Calculations on the neutral C interstitial in nickel copper indium antimonide (Ni$_{2}$CuInSb) (P3m1) (relative to the pure elements, supercell of 30 atoms) with LDA (remark: doubtful: it includes the strain energy of another functional's geometry) yield a ΔE$_{f}$ of 2.68 eV.
With PBEsol+D3(BJ), we obtain for a neutral Ar interstitial in Cd3SSeTe (P3m1) (24-atom cell, from the pure elements) (remark: doubtful: it includes the strain energy of another functional's geometry) a ΔE$_{f}$ of 1.77 eV.
Calculations on a neutral O-site vacancy in tetragonal zirconium(IV) oxide (O-rich limit, 24-atom supercell) with GGA-PBE (remark: doubtful: it includes the strain energy of another functional's geometry) yield a ΔE$_{f}$ of 5.80 eV.
With PBEsol+D3(BJ), we obtain for neutral antisite Al on the Sb sublattice (site 2 of 3) in AlGa$_{3}$AsSb$_{3}$ (R3m) (relative to the pure elements, supercell of 32 atoms) (remark: doubtful: it includes the strain energy of another functional's geometry) a ΔE$_{f}$ of 1.39 eV.
Calculations on the neutral O interstitial in Ti$_{2}$Zr$_{2}$Si$_{3}$Ge (P1) (relative to the pure elements, supercell of 32 atoms) with SevenNet-0 (machine-learned potential) yield a ΔE$_{f}$ of -2.03 eV.
Calculations on the point defect S_Te[0] (site 1 of 2) in Sn₄SSeTe₂ (P2/m, monoclinic) (-1.5% biaxial epitaxial strain on (001) (ordered-phase indexing), 32-atom simulation cell, elemental phases as reference) with r²SCAN (remark: doubtful: it includes the strain energy of another functional's geometry) yield a ΔE$_{f}$ of -0.16 eV.
With LDA, we obtain for neutral antisite Ba on the Mo sublattice in cubic perovskite MoBaO$_{3}$ (relative to the pure elements, supercell of 35 atoms) (remark: doubtful: it includes the strain energy of another functional's geometry) a ΔE$_{f}$ of 1.11 eV.
Calculations on a neutral P-site vacancy (site 2 of 2) in Ga$_{4}$P$_{3}$As (Amm2) (relative to the pure elements, supercell of 32 atoms) with r²SCAN yield a ΔE$_{f}$ of 3.78 eV.
Calculations on a neutral Si-on-Ge antisite in WGeSi (I4mm) (27-atom cell, from the pure elements) with MACE-MPA-0 (machine-learned potential) yield a ΔE$_{f}$ of -0.65 eV.
Calculations on neutral antisite Al on the As sublattice (site 1 of 2) in Al$_{4}$InP$_{3}$As$_{2}$ (Cm) (relative to the pure elements, supercell of 30 atoms) with SCAN (remark: doubtful: it includes the strain energy of another functional's geometry) yield a ΔE$_{f}$ of 4.05 eV.
Calculations on neutral antisite Pb on the Br sublattice in Pb$_{2}$F$_{2}$ClBr (P4mm) (relative to the pure elements, supercell of 24 atoms) with GGA-PBEsol yield a ΔE$_{f}$ of 4.50 eV.
Calculations on a neutral Ge-site vacancy (site 2 of 7) in lead germanide (PbGe$_{7}$) (P3m1) (Pb-rich limit, 32-atom supercell) with LAK (remark: doubtful: it includes the strain energy of another functional's geometry) yield a ΔE$_{f}$ of 2.13 eV.
Calculations on neutral antisite As on the P sublattice in In$_{4}$N$_{2}$PAs (I$\bar{4}$2m) (relative to the pure elements, supercell of 32 atoms) with GGA-PBEsol yield a ΔE$_{f}$ of 0.24 eV.
Calculations on a neutral Se-site vacancy (site 2 of 3) in Sn$_{4}$S$_{4}$Se$_{3}$Te (P3m1) (relative to the pure elements, supercell of 36 atoms) with LDA (remark: doubtful: it includes the strain energy of another functional's geometry) yield a ΔE$_{f}$ of 1.34 eV.
Calculations on a neutral Ge-site vacancy in Si$_{2}$GeSn (P$\bar{4}$m2) (relative to the pure elements, supercell of 32 atoms) with r²SCAN yield a ΔE$_{f}$ of 3.79 eV.
Calculations on a neutral Ga self-interstitial in InGaAl₄As₆ (P2) (supercell size: 24 atoms, reference: pure elements) with PET-OMat-S (machine-learned potential) yield a ΔE$_{f}$ of 2.32 eV.